DFT results

formula & space group & theory & remark & result \\
\hline
L12 Au$_3$Cu & - & DFT-PBEsol & - & lowest zone-center optical phonon frequency (negative if imaginary) 87.07 cm⁻¹ \\
cubic Cr$_3$Al & Fm$\bar{3}$m, #225 & OFR2 & doubtful & DOS near E$_F$ (about ±0.2 eV) 0.257 states/eV per atom; mean magnitude of the group velocity on the Fermi surface 2.466 10⁵ m/s; spin polarization P close to the Fermi level -67.83 %; largest atomic spin magnetic moment 2.357 μ_B \\